Computed values

Crystal, Space group, Theory, Result
Y3CuZn2, Cmmm, DFT-r2SCAN, distance between the nearest yttrium and copper atoms 3.00 Å; distance between the nearest yttrium and zinc atoms 3.06 Å
scandium vanadium fluoride (ScVF7), #63, r2SCAN+U, distance between the nearest vanadium and fluorine atoms 1.74 Å; distance between the nearest scandium and fluorine atoms 2.03 Å
C34H32N2S2, #2, r2SCAN+rVV10, distance between the nearest carbon and hydrogen atoms 1.08 Å; shortest C–C distance 1.22 Å; distance between the nearest carbon and nitrogen atoms 1.43 Å; distance between the nearest carbon and sulfur atoms 1.74 Å
Hf-Rh-Ir compound Hf6RhIr5, #12, DFT-r2SCAN, distance between the nearest hafnium and iridium atoms 2.71 Å; distance between the nearest hafnium and rhodium atoms 2.72 Å